| Compound | Symmetry | System | Theory | Calculated energy gap [eV] |
|---|---|---|---|---|
| (100) tetragonal LaGa₃Al surface | I4mm, No. 107 | 11.2 Å film | rMS-RPBEl | 0.00 |
| Sc6As2S | C2/m | - | r2SCAN+rVV10 | 0.00 |